DFT results

formula; system; method; remark; result
gas-phase oxidative addition Rh(MeCp) + PH3 → RhH(MeCp)(PH2); -; PBE0-D3(BJ)//ωB97X-D3(BJ); the same calculation in ωB97M-V missed its lab check on activation energies; enthalpy of the transition state at 298 K relative to the separated reactants for step 2 of 2 on the triplet pathway -133.5 kJ mol⁻¹
ligand redistribution WH(O)2Cl(g) + AlH3(g) → WH2(O)2(g) + AlH2Cl(g); -; r2SCAN-D4//ωB97X-D3(BJ); not checked against measurements; enthalpy of the singlet transition state for step 1 of 2 relative to the separated reactants at 298 K -87.6 kJ mol⁻¹
the gas-phase ligand exchange MoO2Cl2 + BBr3 → MoO2BrCl + BBr2Cl; -; PW6B95-D3(BJ)//ωB97X-D3(BJ); not checked against measurements; enthalpy of the singlet transition state for step 2 of 2 relative to the separated reactants at 298 K 18.9 kJ mol⁻¹
ligand redistribution RhF6(g) + Zn(C2H5)2(g) → Rh(C2H5)F5(g) + Zn(C2H5)F(g); -; PW6B95-D3(BJ)//ωB97X-D3(BJ); not checked against measurements; transition-state enthalpy at 298 K relative to the separated reactants, quartet path, step 1 of 2 -355.0 kJ mol⁻¹
vapor-phase ligand redistribution TaI5 + Al(N(CH3)2)3 → Ta(N(CH3)2)I4 + Al(N(CH3)2)2I; -; r2SCAN-D4//ωB97X-D3(BJ); "not checked against measurements; one step's saddle wasn't found in DFT"; enthalpy of the singlet transition state for step 2 of 2 relative to the separated reactants at 298 K -55.4 kJ mol⁻¹
gas-phase protolysis NbH3Cp2 + HI → NbH3CpI + CpH; -; PBE0-D3(BJ)//ωB97X-D3(BJ); "the same calculation in ωB97M-V missed its lab check on activation energies; one step's saddle wasn't found in DFT"; enthalpy of the singlet transition state for step 2 of 2 relative to the separated reactants at 298 K 124.7 kJ mol⁻¹
gas-phase ligand exchange Ru(C2H5)Cp(CO)2 + SiH2I2 → RuCpI(CO)2 + SiH2ICH2CH3; -; PW6B95-D3(BJ)//ωB97X-D3(BJ); "not checked against measurements; DFT didn't confirm the whole path; part of the path wasn't followed, so the barrier may be higher"; relative enthalpy ΔH of the singlet TS at 298 K (separated reactants as zero) 138.7 kJ mol⁻¹
gas-phase silylation reaction In(CH3)3 + Si2Cl6 → In(SiCl3)(CH3)2 + SiCl3CH3; -; r2SCAN-D4//ωB97X-D3(BJ); "not checked against measurements; a lower saddle may exist"; enthalpy of the singlet transition state for step 2 of 2 relative to the separated reactants at 298 K 38.8 kJ mol⁻¹
ligand exchange between Si(OCH3)4 and SiH3N(CH3)2 to give Si(N(CH3)2)(OCH3)3 and SiH3OCH3 in the gas phase; -; PBE0-D3(BJ)//ωB97X-D3(BJ); not checked against measurements; enthalpy of the singlet transition state for step 2 of 2 relative to the separated reactants at 298 K 27.9 kJ mol⁻¹
gas-phase oxidative addition of SiH4 to Rh(CH2CHCH2)(CO)2 to form RhH(CH2CHCH2)(SiH3)(CO)2; -; PW6B95-D3(BJ)//ωB97X-D3(BJ); "the same calculation in ωB97M-V missed its lab check on activation energies; a lower saddle may exist; part of the path wasn't followed, so the barrier may be higher"; relative enthalpy ΔH of the singlet TS at 298 K (separated reactants as zero) 15.2 kJ mol⁻¹
ligand redistribution TiI4(g) + Ga(CH3)3(g) → Ti(CH3)I3(g) + Ga(CH3)2I(g); -; PBE0-D3(BJ)//ωB97X-D3(BJ); not checked against measurements; enthalpy of the singlet transition state for step 1 of 2 relative to the separated reactants at 298 K 5.7 kJ mol⁻¹
ligand redistribution TaCl5(g) + Ga(CH3)3(g) → Ta(CH3)Cl4(g) + Ga(CH3)2Cl(g); -; PW6B95-D3(BJ)//ωB97X-D3(BJ); not checked against measurements; enthalpy of the singlet transition state for step 1 of 2 relative to the separated reactants at 298 K -21.4 kJ mol⁻¹
ligand redistribution Rh(CH2CHCH2)(CO)2(g) + GeH4(g) → RhH(CO)2(g) + GeH3CH2CHCH2(g); -; PW6B95-D3(BJ)//ωB97X-D3(BJ); not checked against measurements; enthalpy of the singlet transition state for step 2 of 2 relative to the separated reactants at 298 K 67.4 kJ mol⁻¹
gas-phase protolysis Ni(Me-amd)2 + HI → Ni(Me-amd)I + HMe-amd; HMe-amd: N,N'-dimethylacetamidine, Me-amd: N,N'-dimethylacetamidinate; PW6B95-D3(BJ)//ωB97X-D3(BJ); "the same calculation in ωB97M-V missed its lab check on activation energies; spin-contaminated"; enthalpy of the singlet transition state for step 2 of 2 relative to the separated reactants at 298 K -87.4 kJ mol⁻¹
gas-phase ligand exchange Ir(EtCp)(cod) + AlH3 → IrH(cod) + AlH2(EtCp); cod: 1,5-cyclooctadiene; PBE0-D3(BJ)//ωB97X-D3(BJ); "not checked against measurements; one step's saddle wasn't found in DFT"; enthalpy of the singlet transition state for step 1 of 2 relative to the separated reactants at 298 K 22.6 kJ mol⁻¹
gas-phase protolysis PtH(CH3)(cod) + H2 → PtH2(cod) + CH4; cod: 1,5-cyclooctadiene; ωB97M-V//ωB97X-D3(BJ); this method missed its lab check on activation energies; enthalpy of the singlet transition state for step 2 of 2 relative to the separated reactants at 298 K 99.3 kJ mol⁻¹